First-principles data

Task: estimate the HSE06-D3(BJ)//r²SCAN+rVV10 result for a full inhibitor layer of (dimethylamino)trimethylsilane (bound by SiMe3(NMe2) + H* → SiC3H9* + C2H7N) on amorphous HfO2 with 6.7 OH/nm² (1.19 nm² cell, 2.5 molecules per nm²) (remark: r2SCAN+rVV10 missed its lab check on layers' densities and losses; one patch of a glass that a learned potential made; sensitive to the site).
Answer: mean per-molecule reaction energy (ΔE) -1.05 eV and reaction energy for re-adsorption of the most weakly bound molecule -0.93 eV

Task: estimate the RPBE//r²SCAN+rVV10 result for a full inhibitor layer of methanethiol (bound by MeSH → CH3S* + ½ H2) on bare Ru(0001) (1.57 nm² cell, 6.3 molecules per nm²) (remark: r2SCAN+rVV10 missed its lab check on layers' densities and losses).
Answer: mean per-molecule reaction energy (ΔE) -1.02 eV and reaction energy for re-adsorption of the most weakly bound molecule -0.34 eV

Task: estimate the HSE06-D3(BJ)//r²SCAN+rVV10 result for a full inhibitor layer of benzotriazole (bound by benzotriazole + OH* → C6H4N3* + H2O) on amorphous Al2O3 with 7.2 OH per nm² (1.11 nm² cell, 3.6 molecules per nm²) (remark: r2SCAN+rVV10 missed its lab check on layers' densities and losses; one patch of a glass that a learned potential made; the slab has a lower form).
Answer: mean per-molecule reaction energy (ΔE) -0.59 eV and reaction energy for re-adsorption of the most weakly bound molecule -0.26 eV

Task: estimate the RPBE//r²SCAN+rVV10 result for a full inhibitor layer of pinacolborane (bound by HBpin → BC6H12O2* + ½ H2) on clean Cu(111) (1.48 nm² cell, 2.7 molecules per nm²) (remark: r2SCAN+rVV10 missed its lab check on layers' densities and losses).
Answer: mean per-molecule reaction energy (ΔE) 1.15 eV and reaction energy for re-adsorption of the most weakly bound molecule 1.82 eV

Task: estimate the r²SCAN+rVV10 result for a full inhibitor layer of 1-hexene (bound by BuCHCH2 → C6H11* + ½ H2) on clean W(110) (1.48 nm² cell, 3.4 molecules per nm²) (remark: this method missed its lab check on layers' densities and losses).
Answer: mean per-molecule reaction energy (ΔE) -1.80 eV and reaction energy for re-adsorption of the most weakly bound molecule -0.50 eV

Q: What does HSE06-D3(BJ)//r²SCAN+rVV10 give for a full inhibitor layer of 1-hexene (bound by BuCHCH2 + H* → C6H13*) on amorphous SiO2 with 4.1 OH/nm² (1.45 nm² cell, 3.4 molecules per nm²) (remark: r2SCAN+rVV10 missed its lab check on layers' densities and losses; one patch of a glass that a learned potential made; the slab has a lower form; this layer may not form)?
A: The mean per-molecule reaction energy (ΔE) is -1.11 eV and the reaction energy for re-adsorption of the most weakly bound molecule is -1.09 eV.

Task: estimate the r²SCAN+rVV10 result for a full inhibitor layer of butanoic acid (bound by nPrCOOH → C4H7O2* + ½ H2) on pristine (100) surface of TiN (1.78 nm² cell, 5.6 molecules per nm²) (remark: this method missed its lab check on layers' densities and losses; its electronic state is in doubt).
Answer: mean per-molecule reaction energy (ΔE) -2.63 eV and reaction energy for re-adsorption of the most weakly bound molecule -2.23 eV